compound; symmetry; functional; theoretical minimum direct band gap [eV]; experiment
FeMn2O6Ta; R3; r²SCAN+U; 2.07; -
CdO; F-43m; DFT-HSE06; 0.99; CdO (Fm-3m): smallest direct gap 2.35 eV (295 K)
CsF6Hg2K; P63/mmc; DFT-r2SCAN; 2.15; -
Ca2Fe3O7; P-1; r²SCAN+U; 0.89; -
F3NaO3Th2; P3; DFT-HSE06; 6.04; -
layered perovskite LaNaO4Ti; -; DFT-r2SCAN; 3.12; -
TlYSe2; R-3m; DFT-HSE06; 2.60; -
B6LiS3; C2/m; DFT-PBE; 1.45; -